Calculated properties

bcc Mo(110) / 7 atomic planes of Ta-terminated rock-salt TaN(111) / fcc Cu(111) junction, listed from the bottom up, matched at 10:9:12 surface cells, strained by up to 3.8%, each crystal's close-packed rows turned from the last one's by 0° then 29° by DFT (PBEsol) (remark: the same calculation in r2SCAN missed its lab check; an idealized interface; a lower structure may exist) → work of adhesion Wad between the bottom Mo layer and the TaN 6.13 J m-2, W_adh (TaN/upper Cu) 4.16 J m-2
coherent interface of Cu(111) with two sheets of h-BN, matched at 1:1 surface cells, rotated by 0°, BN strained by 0.7% and 0.7% by rev-vdW-DF2 (remark: the same calculation in r2SCAN missed its lab check; an idealized interface) → adhesion work 0.40 J m-2
hcp Ru(0001) / one sheet of 2H-TaS2 / hcp Ru(0001) junction, listed from the bottom up, matched at 13:9:13 surface cells, strained by up to 1.3%, each crystal's close-packed rows turned from the last one's by 14° then 14°, taking the sheet's zigzag rows by r2SCAN+rVV10 (remark: the same calculation in r2SCAN missed its lab check; an idealized interface) → work of adhesion (between the 2H-TaS2 and the upper Ru) 2.16 J/m²
coincidence interface of Cu(111) with N-terminated WC-type TaN(0001), matched at 4:3 surface cells, rotated by 30°, TaN strained by -0.6% and -0.6% by DFT (r2SCAN) (remark: this method missed its lab check; an idealized interface; the parted face is only metastable) → adhesion work 2.38 J m-2
Si-terminated fluorite CoSi2(111) / MnP-type NiSi(010) junction, listed from the bottom up, matched at 9:4 surface cells, strained by up to 2.3%, each crystal's close-packed rows turned from the last one's by 14° by DFT (PBEsol) (remark: the same calculation in r2SCAN missed its lab check; an idealized interface) → work of adhesion of NiSi on CoSi2 2.72 J m-2
W-terminated WC-type WC(0001) / hcp Ru(0001) junction, listed from the bottom up, matched at 13:16 surface cells, strained by up to 1.5%, each crystal's close-packed rows turned from the last one's by 14° by RPBE (remark: the same calculation in r2SCAN missed its lab check; an idealized interface) → W_adh for WC (bottom)/Ru (top) 4.37 J m-2
Al-terminated θ-CuAl2(110) / C54 TiSi2(001) junction, listed from the bottom up, strained by up to 1.4%, each crystal's close-packed rows turned from the last one's by 1°, with a the shortest axis and c the longest by RPBE (remark: the same calculation in r2SCAN missed its lab check; an idealized interface; a lower structure may exist) → work of adhesion of TiSi2 on CuAl2 2.04 J m-2
Si-terminated fluorite CoSi2(111) / 3 atomic planes of Ta-terminated rock-salt TaN(111) / Si-terminated fluorite CoSi2(111) junction, listed from the bottom up, matched at 9:13:9 surface cells, strained by up to 0.4%, each crystal's close-packed rows turned from the last one's by 14° then 14°, the two leads aligned by DFT (PBEsol) (remark: the same calculation in r2SCAN missed its lab check; an idealized interface) → work of adhesion of the top CoSi2 on TaN 4.12 J m-2
C54 TiSi2(001) / 7 atomic planes of N-terminated rock-salt TiN(111) / bcc Mo(110) junction, listed from the bottom up, matched at 7:18:20 surface cells, strained by up to 3.1%, each crystal's close-packed rows turned from the last one's by 15° then 0°, with a the shortest axis and c the longest by DFT (r2SCAN) (remark: this method missed its lab check; an idealized interface; it has moments that may be an artifact; a lower structure may exist) → work of adhesion (between the lower TiSi2 and the TiN) 2.96 J/m², W_adh (TiN/upper Mo) 4.65 J m-2
W(110)/Ru2Al3(110) interface (bcc W, Os2Al3-type Ru2Al3), listed from the bottom up, matched at 13:3 surface cells, strained by up to 2%, each crystal's close-packed rows turned from the last one's by 1° by DFT (r2SCAN) (remark: this method missed its lab check; an idealized interface) → adhesion work of Ru2Al3 atop W 4.46 J m-2
coincidence interface of Al3Sc(111) with N-terminated WC-type TaN(0001), matched at 1:4 surface cells, rotated by 0°, TaN strained by -1.6% and -1.6% by r2SCAN+rVV10 (remark: the same calculation in r2SCAN missed its lab check; an idealized interface; its electronic or magnetic state is unsure; the parted face is only metastable) → adhesion work 6.11 J m-2
the bcc W(110) / C11b MoSi2(110) junction, listed from the bottom up, matched at 10:4 surface cells, strained by up to 0.6%, each crystal's close-packed rows turned from the last one's by 4° by DFT (r2SCAN) (remark: this method missed its lab check; an idealized interface) → adhesion work of MoSi2 atop W 4.51 J m-2
fcc Rh(111) / 4 atomic planes of CsCl-type NiAl(110) / fcc Rh(111) junction, listed from the bottom up, matched at 13:7:13 surface cells, strained by up to 1%, close-packed rows parallel, the two leads twinned by RPBE (remark: the same calculation in r2SCAN missed its lab check; an idealized interface) → W_adh (NiAl/upper Rh) 3.41 J m-2
fcc Ir(111) / 4 atomic planes of fcc Al(111) / fcc Ir(111) junction, listed from the bottom up, strained by up to 2.5%, close-packed rows parallel, the two leads twinned by RPBE (remark: the same calculation in r2SCAN missed its lab check; an idealized interface; a layer is distorted or partly rebuilt) → Wad of the Al/upper Ir interface 4.32 J m-2
fcc Cu(001) / Al-terminated L12 Al3Sc(001) junction, listed from the bottom up, matched at 13:5 surface cells, strained by up to 0.1%, each crystal's close-packed rows turned from the last one's by 15° by DFT (PBEsol) (remark: the same calculation in r2SCAN missed its lab check; an idealized interface) → adhesion work of Al3Sc atop Cu 2.91 J m-2
the CsCl-type RuAl(110) / Si-terminated fluorite CoSi2(111) junction, listed from the bottom up, strained by up to 2.1%, each crystal's close-packed rows turned from the last one's by 9° by RPBE (remark: the same calculation in r2SCAN missed its lab check; an idealized interface) → work of adhesion of CoSi2 on RuAl 2.72 J m-2
hcp Ru(0001) / 3 atomic planes of Ta-terminated rock-salt TaN(111) / CsCl-type NiAl(110) junction, listed from the bottom up, matched at 21:16:11 surface cells, strained by up to 2.9%, each crystal's close-packed rows turned from the last one's by 11° then 11° by DFT (PBEsol) (remark: the same calculation in r2SCAN missed its lab check; an idealized interface) → work of adhesion Wad between the bottom Ru layer and the TaN 5.81 J m-2, work of adhesion of the top NiAl on TaN 4.29 J m-2
W-terminated WC-type WC(0001) / bcc Mo(110) junction, listed from the bottom up, matched at 14:15 surface cells, strained by up to 1.1%, close-packed rows parallel by RPBE (remark: the same calculation in r2SCAN missed its lab check; an idealized interface) → W_adh for WC (bottom)/Mo (top) 4.80 J m-2
the bcc W(110) / C49 ZrSi2(001) junction, listed from the bottom up, matched at 12:3 surface cells, strained by up to 2.2%, each crystal's close-packed rows turned from the last one's by 17° by DFT (r2SCAN) (remark: this method missed its lab check; an idealized interface) → adhesion work of ZrSi2 atop W 3.69 J m-2
bcc Mo(110) / FeB-type HfSi(010) junction, listed from the bottom up, matched at 10:2 surface cells, strained by up to 2.8%, each crystal's close-packed rows turned from the last one's by 4° by DFT (PBEsol) (remark: the same calculation in r2SCAN missed its lab check; an idealized interface; a lower structure may exist) → adhesion work of HfSi atop Mo 3.86 J m-2
interface between fcc Cu(111) and WSi2(110) (space group C11b), listed from the bottom up, matched at 3:1 surface cells, strained by up to 1.9%, close-packed rows parallel by DFT (r2SCAN) (remark: this method missed its lab check; an idealized interface) → adhesion work of WSi2 atop Cu 3.00 J m-2
Cu/Ru/Cu via interface, fcc Cu(111) on both sides, with 2 atomic planes of hcp Ru(0001), listed from the bottom up, matched at 13:12:13 surface cells, strained by up to 1.8%, each crystal's close-packed rows turned from the last one's by 16° then 16°, the two leads aligned by RPBE (remark: the same calculation in r2SCAN missed its lab check; an idealized interface) → Wad of the Ru/upper Cu interface 2.56 J m-2
CsCl-type NiAl(110)–rock-salt TaN(111)–CsCl-type NiAl(110) trilayer with 7 atomic planes of Ta-terminated TaN, listed from the bottom up, matched at 8:11:8 surface cells, strained by up to 2.4%, each crystal's close-packed rows turned from the last one's by 8° then 8° by DFT (PBEsol) (remark: the same calculation in r2SCAN missed its lab check; an idealized interface) → work of adhesion of the top NiAl on TaN 4.18 J m-2
the fcc Cu(111) / Ti-terminated Mn5Si3-type Ti5Si3(10-10) junction, listed from the bottom up, matched at 20:3 surface cells, strained by up to 1.8%, each crystal's close-packed rows turned from the last one's by 3° by RPBE (remark: the same calculation in r2SCAN missed its lab check; an idealized interface) → adhesion work of Ti5Si3 atop Cu 2.45 J m-2